compound	symmetry	system	theory	product ρλ of resistivity and mean free path (constant mean free path, along a) [×10⁻¹⁶ Ω m²]	product ρλ of resistivity and mean free path (constant mean free path, along c) [×10⁻¹⁶ Ω m²]	product ρλ of resistivity and mean free path (constant mean free path, from the conductivity's mean over directions) [×10⁻¹⁶ Ω m²]
hexagonal In1 Mg3	P6_3/mmc, no. 194	relaxed using the r2SCAN functional	LAK	10.5	9.96	10.3